Calculated properties

PBEsol on rescaled r2SCAN geometries run on scandium trialuminide (Pm-3m, No. 221), N bound to the Sc vacancy (remark: not checked against measurements) finished: common logarithm of the vacancy content per matrix atom that puts half of the N in N–vacancy complexes at 100 °C = -3.5, common logarithm of the vacancy content per matrix atom that puts half of the N in N–vacancy complexes at 400 °C = -2.3, common logarithm of the vacancy content per matrix atom that puts half of the N in N–vacancy complexes at 800 °C = -1.8
RPBE run on Ir (Fm-3m), in shear on (111) along [1-10], other stresses relaxed (remark: not checked against measurements; in r2SCAN an instability sets in before the peak) finished: engineering shear strain γ at the ideal shear strength = 14 %
r2SCAN run on substitutional nitrogen impurity (N_O) in amorphous In-Ga-Zn-O of composition In:Ga:Zn = 3:1:1, charge -1, as a nitride ion, with N bonded to Ga at 2.07 Å, In at 2.17 Å, In at 2.29 Å, In at 2.30 Å, In at 2.44 Å (remark: a learned potential made the glass) finished: harmonic frequency of the defect's highest localized mode with the host clamped = 544 cm^-1, Bader charge on that N atom = -1.58 e
B2GP-PLYP-D3(BJ)//ωB97X-D3(BJ) run on gas-phase ion-pair formation e⁻ + Ru(CO)4(NCMe) → Ru(CO)4⁻ + MeCN⁺ + e⁻, NCMe: acetonitrile (remark: not checked against measurements) finished: reaction threshold energy from thermochemistry at 0 K = 11.03 eV